Computed values

PET-MAD-S 1.6 (machine-learned potential) predicts that tetragonal Y₂RuF₂ (No. 139) (remark: without LO-TO splitting) has a highest zone-center phonon frequency of 415 cm⁻¹.
vdW-DF3-opt2 gives the (100) surface of In5N2P2Sb (I-4m2) (5.9 Å film) a theoretical band gap of 0.00 eV.
HSE06 hybrid DFT predicts that γ′-trinickel aluminide(311) surface (No. 221) (5.3 Å film) (remark: doubtful: it includes the strain energy of another functional's geometry) has a surface energy of 2.17 J/m².
r2SCAN meta-GGA predicts that K_Sr in antiferrodistortive strontium titanate (1 in 8) has a lattice constant a of 5.528 Å, a lattice constant c of 7.818 Å, a mean distance from the doped site to its 12 nearest neighbours of 2.816 Å and a change in volume per atom of 0.234 %.
r2SCAN meta-GGA predicts that V_Nb⁰ (site 1 of 5) in monoclinic TaNb₇AsP₇ (No. 3) (32-atom cell) has a density of states within about 0.4 eV of the Fermi level of 0.385 states/eV per atom.
SCAN+rVV10 predicts that Sc3GaAlN5 (Imm2) has a mean electron effective mass of 0.37 electron masses.
r²SCAN+D3(BJ)-ATM gives rhombohedral Cu₇In₆(101̄1) surface (No. 166) (13.3 Å film) a work function of 4.22 eV.
DFT (PBEsol) predicts that Ni substituting for Al in BaLaAl2Ge2 (P-3m1) (1 in 8) has a density of states within about 0.4 eV of the Fermi level of 0.489 states/eV per atom.